Calculated properties

* BeCdSn2Sb2As2 in Fmm2, orthorhombic: HSE06 mean atomic volume 28 Å^3/atom
* Ti3C2Ge in P63/mmc, -0.8% biaxial strain in the (0001) plane: PBEsol mean atomic volume 12 Å^3/atom
* Zr4O2SbS in P-6m2: SevenNet-0 (machine-learned potential) mean atomic volume 16 Å^3/atom
* YSn in P21/m, monoclinic: r2SCAN+D3(BJ) mean atomic volume 27 Å^3/atom
* In3AlAs3Sb in Pmm2, orthorhombic, at 0.5 GPa: r2SCAN mean atomic volume 28 Å^3/atom
* Zn4S3Te in R3m, rhombohedral, -4.5% [0001] uniaxial strain: PET-OMAD-S (machine-learned potential) mean atomic volume 21 Å^3/atom
* HfNbC in R3m, rhombohedral: SOGGA mean atomic volume 15 Å^3/atom
* Ge3Si in P3m1, trigonal, -2% equibiaxial strain in (0001): AM05 mean atomic volume 22 Å^3/atom
* Cs3RbTl2In2Te4 in Pm, monoclinic: PBEsol mean atomic volume 43 Å^3/atom
* TaRu3Al2 in P4/mmm: MS-B86bl mean atomic volume 14 Å^3/atom
* Zr4Nb4AlGa3 in Amm2, orthorhombic: r2SCAN mean atomic volume 19 Å^3/atom
* spinel Ni2GeO4, at 12 GPa: PBEsol mean atomic volume 9 Å^3/atom
* Ga3AlNAs3 in Pmm2, orthorhombic: HSE06 mean atomic volume 19 Å^3/atom
* Cs2PbF2Cl2 in I4/mmm, tetragonal: HSE06 mean atomic volume 31 Å^3/atom
* CaPdGa2Sn in I4mm, tetragonal: PET-OMat-S (machine-learned potential) mean atomic volume 22 Å^3/atom
* InGaZnO4 in R3m, rhombohedral, -1% equibiaxial strain in (0001): r2SCAN mean atomic volume 12 Å^3/atom